Calculated properties

Formula	Case	Functional	Remark	Log10 of the net rate per site in s⁻¹, ignoring competing reactions (150 °C)	Log10 of the net rate per site in s⁻¹, ignoring competing reactions (250 °C)	Log10 of the net rate per site in s⁻¹, ignoring competing reactions (350 °C)
a-SiO₂ with a surface OH coverage of 4.1 per nm²	reaction O-H* + Mo(PhEt)2 → O-Mo(PhEt)(PhEt·H)* (Mo(PhEt)2 = bis(ethylbenzene)molybdenum) at a full inhibitor layer of bis(dimethylamino)dimethylsilane (bound by SiMe2(NMe2)2 + H* → SiC4H12N* + C2H7N; 2.1 per nm²), 1.45 nm² cell, gas at 10 Pa	transition-state theory on r2SCAN+rVV10	not checked against measurements; one patch of a glass that a learned potential made; the product can fall back, so it assumes a further step that takes 1 s; the slab has a lower form; with estimated vibrations	-23.9	-22.3	-21.3
amorphous Si3N4 with 4.3 NH2 and 4.3 NH per nm²	reaction [C5H7O2]* + Hf(NEtMe)4 → NEtMe* + [C5H7O2]Hf(NEtMe)3 (Hf(NEtMe)4 = tetrakis(ethylmethylamido)hafnium) at a full inhibitor layer of acetylacetone (enol) (bound by Hacac + NH2* → C5H7O2* + NH3; 3.4 per nm²), less one molecule per cell,, 1.16 nm² cell, gas at 10 Pa	transition-state theory on optB88-vdW//r2SCAN+rVV10	not checked against measurements; crowded by its periodic images; from a constrained structure, not a true saddle; its edge-sharing tetrahedra may be unusually reactive; one patch of a glass that a learned potential made; the final products' energy is unknown; the slab has a lower form; with estimated vibrations	-36.0	-30.1	-26.1
clean Ru(0001) surface	reaction [C6H5N]H* + AlEt3 → [C6H5N]AlEt2* + C2H6 (AlEt3 = triethylaluminium) at a full inhibitor layer of aniline (bound by aniline → C6H6N* + ½ H2; 1.9 per nm²), 1.57 nm² cell, gas at 10 Pa	transition-state theory on r2SCAN+rVV10	not checked against measurements; a higher saddle may lie on the way; with estimated vibrations	-0.7	1.9	3.4
a-HfO₂ with a surface OH coverage of 6.7 per nm²	reaction O-H* + HfCp(NMe2)3 → O-Hf(C5H5)(NMe2)2* + HNMe2 (HfCp(NMe2)3 = (cyclopentadienyl)tris(dimethylamido)hafnium) at a full inhibitor layer of 3-hexyne (bound by hexyne + H* → C6H11*; 2.5 per nm²), 1.19 nm² cell, gas at 10 Pa	transition-state theory on HSE06-D3(BJ)//r2SCAN+rVV10	not checked against measurements; a surface atom is drawn up, over an unknown barrier; an unconfirmed saddle; one patch of a glass that a learned potential made; with estimated vibrations	-25.9	-22.3	-19.9